[HISS] As DB (backed by 2 Ga) near the Al2O3/GaAs(001) interface (As-terminated GaAs), 0.7 Å into the GaAs from interface 1, the upper As-terminated (001) face of GaAs against Al2O3, total charge +1, reaction: As-H → bare As + H in a nearby bond (remark: one path at one site in one model; the bonds that change differ from those named; not checked against measurements): energy of the final state relative to the neutral passivated site alone and a hole at the valence edge of GaAs = 0.88 eV
[collision-limit rate theory on ωB97M-V//ωB97X-D3(BJ)] metathesis reaction HfH3Cl + BH3 → HfH4 + BH2Cl in the gas phase (remark: not checked against measurements; no saddle was found, and the real rate may be far lower; the pair may be trapped as a complex): log10 of an upper bound on the rate constant in cm³ molecule⁻¹ s⁻¹ (100 °C, high-pressure limit) = -26.8, log10 of an upper bound on the rate constant in cm³ molecule⁻¹ s⁻¹ (200 °C, high-pressure limit) = -23.1, log10 of an upper bound on the rate constant in cm³ molecule⁻¹ s⁻¹ (300 °C, high-pressure limit) = -20.7, log10 of an upper bound on the rate constant in cm³ molecule⁻¹ s⁻¹ (400 °C, high-pressure limit) = -19.0
[transition-state theory on HSE06-D3(BJ)//r²SCAN+rVV10] OH-terminated amorphous InGaZnO4 (6.9 OH/nm²), reaction O-Hf(NEtMe)3* + H2O → O-Hf(NEtMe)2(OH)* + HNEtMe (co-reactant's ligand exchange; following O-H* + Hf(NEtMe)4 → O-Hf(NEtMe)3* + HNEtMe; the grafted Hf is bonded to two O of the surface), A = 1.16 nm² per surface cell (remark: r2SCAN+rVV10 missed its lab check on barriers; one patch of a glass that a learned potential made; the products lie above the transition state; the reference surface relaxed to a lower form): log10 of the rate constant of crossing the barrier in s⁻¹ (from the adsorbed state, 400 °C) = 8.5
[HSE06 at r²SCAN's lattice] 4H-SiC, Mg incorporated on the Si sublattice complexed with P incorporated on the C sublattice, 4H structure, charge state 0, defect slightly distorted from C_3v to Cs: mean distance from Mg to 2 C neighbours (for the defect's Mg) = 2.026 Å
[r²SCAN+rVV10] Zr(NEtMe)4 adsorbed on bare Pd(111), adsorbed as the whole molecule, 0.61 per square nanometre: net Bader charge on the adsorbate = 0.48 e, work function change on adsorption = -1.56 eV
[r²SCAN on HSE06 geometries] h-BN [P63/mmc], Al incorporated on the B sublattice complexed with a B antisite on the N site, S = 1/2 center of roughly Cs symmetry in charge state -1, lattice constants from experiment: net spin on all the Al atoms = 0.12 electrons, net spin on all the B atoms = 0.67 electrons, net spin on all the N atoms = 0.20 electrons
[r²SCAN] 2H-WSe2 [P63/mmc], Mo incorporated on the W sublattice complexed with H at an interstitial site, 2H polytype, at the measured lattice, charge 0, C2v symmetry, local vibrational mode: the 2nd highest of 3: harmonic wavenumber = 1119 cm-1, harmonic wavenumber (72-site cell, one k-point) = 1106 cm-1, harmonic wavenumber (D in place of the defect's H) = 794 cm-1
[HSE06 on r²SCAN geometries] amorphous indium zinc oxide with an atomic In:Zn ratio of 1:5, In atom (bonded to 4 O and 1 H; to 5 O without the defect; 2.34 Å from the defect) at an O vacancy holding two H (charge +2; as one H on metal and a hydroxyl; the missing O was bonded to 2 In and 2 Zn; nearest metals Zn at 1.8 Å, In at 2.4 Å, In at 2.4 Å, Zn at 2.8 Å and Zn at 3.6 Å) (remark: such values missed their lab check, which had only other elements; a learned potential made the glass): quadrupole coupling C_Q of ¹¹⁵In = -255 MHz